First-principles data

formula  case  theory  aluminum-27 nuclear quadrupole coupling eQV_zz/h [MHz]  Voronoi spin population of the atom [electrons]
α-aluminum oxide  Hf substitutional on Al neighboring a Cl substitutional on O, charge +1, spin 1/2, about C1 symmetry, nucleus: Al with 5 O at 1.77 to 2.04 Å and 1 Cl at 2.13 Å, 4.06 Å from the atom with the most spin  DD-PBE0 on HSE06 geometries  -6.05  0.013
aluminum nitride  Ti substitutional on Al neighboring an O substitutional on N, charge -1, spin 3/2, about C1 symmetry, nucleus: Al with 4 N at 1.81 to 1.90 Å, 3.2 Å from the atom with the most spin  PBEsol on HSE06 geometries  -4.69  0.016